Calculated properties

Calculations on the Y-Ga compound YGa3 (Pm-3m) with WC yield a density of states N(E) averaged over approximately EF ± 0.2 eV of 0.410 states/eV per atom and an average vF of 7.580 10⁵ m/s.
Calculations on AgAl7 (Fmmm) with MS-PBEl yield a density of states N(E) averaged over approximately EF ± 0.2 eV of 0.343 states/eV per atom.
With PBEsol+D3(BJ), we obtain for the Mg-In compound Mg2In (Immm) a density of states N(E) averaged over approximately EF ± 0.2 eV of 0.360 states/eV per atom and an average vF of 10.50 10⁵ m/s.
Calculations on CGe2Pb2Sn (I-4m2) with MS-B86bl yield a density of states N(E) averaged over approximately EF ± 0.2 eV of 0.277 states/eV per atom.
With DFT (LDA), we obtain for the Ca-Ag-In compound Ca2AgIn (Fm-3m) a density of states N(E) averaged over approximately EF ± 0.2 eV of 0.672 states/eV per atom and an average vF of 6.374 10⁵ m/s.
Calculations on InNTi2 MAX phase with optB88-vdW yield a density of states N(E) averaged over approximately EF ± 0.2 eV of 0.569 states/eV per atom.
With DFT-HSE06, we obtain for gadolinium gold silicide (GdAu2Si2) (I4/mmm) a density of states N(E) averaged over approximately EF ± 0.2 eV of 0.197 states/eV per atom, a spin polarization near the Fermi level of -1.53 % and a maximum local spin moment of 7.091 μB.
Calculations on the Cu-Pb compound Cu5Pb (R32) with DFT-PBEsol yield a density of states N(E) averaged over approximately EF ± 0.2 eV of 0.281 states/eV per atom.